DFT results

crystal	space group	case	method	E(ε) − E(0) [meV per atom]	applied uniaxial stress (σ > 0 for tension) [GPa]
TiSiC2	P3m1	-0.5% uniaxial strain along [0001]	DFT (PBEsol)	0.110	-0.556